DFT results

bulk diffusion of zirconium in bcc molybdenum was studied in RPBE (remark: the same calculation in r2SCAN missed its lab check), where its migration barrier of the Zr_Mo–V_Mo complex equals 1.30 eV.